According to PET-OMat-S (machine-learned potential), manganese replacing iridium (Mn_{Ir}) in CeIrIn5 in P4/mmm (1 out of 4) has a ΔE_sub of 1.4 eV.

At the PBEsol level, the (110) surface of Al2SiSe in I-42d (4.0 Å film) shows a γ_surf of 0.6 J/m².

At the r2SCAN level, palladium replacing cobalt (Pd_{Co}) in CoNiSi4 in Pmmn (1 out of 4) shows a lattice parameter a of 3.808 Å, a lattice parameter b of 5.362 Å, a c lattice constant of 7.646 Å, a doped-site bond distance d_avg, averaged over the 8 nearest neighbours of 2.439 Å and a per-atom volume change ΔV/V_0 of 3.007 %.

According to HSE06, a neutral silicon monovacancy (V_{Si}) (site 4 of 5) in ordered Ge1.5Si2.5C3 in Cm (42 atoms/cell) has a density of states within about 0.4 eV of the Fermi energy of 0.044 states/eV per atom.